Simulation summary

crystal & system & theory & slab HOMO energy vs. vacuum before reaction [eV] & vacuum-aligned lowest empty level of the slab before the surface reaction [eV] & Δμ$_z$ per cell at the TS relative to the surface before reaction (z along the outward normal) [e Å] \\
\hline
(101)-oriented alpha-cristobalite SiO$_2$ with a silanol number of 4.9 OH/nm2 (all single silanols) & reaction O-InMe2* + MeNH2 → O-InMe(NHMe)* + CH4 (co-reactant's ligand exchange; following O-H* + InMe3 → O-InMe2* + CH4; the grafted In is bonded to one O and one OH of the surface), 1.63 nm² cell & r2SCAN+rVV10 & -6.59 & -1.41 & 0.57 \\